| crystal | space group | system | theory | result |
|---|---|---|---|---|
| rhombohedral elemental antimony | - | (112̄0) in-plane biaxial strain of -0.5% | DFT (LDA) | wavenumber of the lowest-lying optical phonon at the Brillouin zone centre (negative if imaginary) 98.36 1/cm |
| tetragonal Au3 Pd1 Zr2 | P4mm | - | DFT (PBEsol) | wavenumber of the lowest-lying optical phonon at the Brillouin zone centre (negative if imaginary) 66.41 1/cm |
| Al2Se5 | I4/m | +1% uniaxial strain along [100] | DFT (r2SCAN) | wavenumber of the lowest-lying optical phonon at the Brillouin zone centre (negative if imaginary) 87.81 1/cm; one-third of the trace of the high-frequency dielectric tensor 8.069; orientationally averaged refractive index in the long-wavelength limit 2.841 |
| rhombohedral Fe1 Mn1 O3 | R3 | - | DFT (r2SCAN) | wavenumber of the lowest-lying optical phonon at the Brillouin zone centre (negative if imaginary) 148.2 1/cm |
| ReRhCoSi | F-43m | on the lattice of MnRhCoSi | MACE-MPA-0 (machine-learned potential) | wavenumber of the lowest-lying optical phonon at the Brillouin zone centre (negative if imaginary) 57.79 1/cm |
| rhombohedral Rb1 Rh1 Se2 | R3m | - | DFT (PBEsol) | wavenumber of the lowest-lying optical phonon at the Brillouin zone centre (negative if imaginary) 74.00 1/cm |
| rhombohedral C1 Cl2 Lu2 | R3̄m | 4.5 GPa | DFT (LDA) | wavenumber of the lowest-lying optical phonon at the Brillouin zone centre (negative if imaginary) 102.3 1/cm |
| tetragonal Ir1 Pt4 | I4/m | uniaxially strained by +1% along [110] | DFT (PBEsol) | wavenumber of the lowest-lying optical phonon at the Brillouin zone centre (negative if imaginary) 100.7 1/cm |
| tetragonal Mg2 Se1 Te1 | I4̄2d | (100) in-plane biaxial strain of +0.75% | DFT (PBEsol) | wavenumber of the lowest-lying optical phonon at the Brillouin zone centre (negative if imaginary) 58.67 1/cm; mean phonon thermal conductivity κph at a temperature of 300 K 7.315 W/(m·K); phonon thermal conductivity perpendicular to the c-axis at 300 K 7.371 W/(m·K); lattice thermal conductivity in the c direction at 300 K 7.203 W/(m·K); orientation-averaged phonon thermal conductivity at 300 K for isotopically pure material 7.557 W/(m·K) |
| tetragonal Ag1 Ga2 Li1 Te4 | I4̄ | uniaxially strained by +2.4% along [110] | DFT (r2SCAN) | wavenumber of the lowest-lying optical phonon at the Brillouin zone centre (negative if imaginary) 38.27 1/cm |
| NbVAu2 | P4/mmm | +1.5% biaxial strain in the (110) plane | HSE03 | wavenumber of the lowest-lying optical phonon at the Brillouin zone centre (negative if imaginary) 66.92 1/cm |
| triclinic Bi1 In1 O8 Ta2 | P1̄ | (001) in-plane biaxial strain of -1.6% | hybrid DFT (HSE06) | wavenumber of the lowest-lying optical phonon at the Brillouin zone centre (negative if imaginary) 54.92 1/cm |
| orthorhombic Ag1 Cu2 P1 S4 | Pmn2₁ | (001) in-plane biaxial strain of +1.6% | DFT (r2SCAN) | wavenumber of the lowest-lying optical phonon at the Brillouin zone centre (negative if imaginary) 35.86 1/cm; one-third of the trace of the high-frequency dielectric tensor 7.774; orientationally averaged refractive index in the long-wavelength limit 2.788 |
| trigonal C4 Si4 Sn1 Ta1 | P3m1 | - | hybrid DFT (HSE06) | wavenumber of the lowest-lying optical phonon at the Brillouin zone centre (negative if imaginary) 37.78 1/cm |
| orthorhombic Cu1 In1 Ni2 | Pmmm | - | DFT (PBEsol) | wavenumber of the lowest-lying optical phonon at the Brillouin zone centre (negative if imaginary) 131.6 1/cm |
| tetragonal Ge7 Si1 | P4̄m2 | uniaxially strained by -1% along [110] | DFT (r2SCAN) | wavenumber of the lowest-lying optical phonon at the Brillouin zone centre (negative if imaginary) 74.45 1/cm |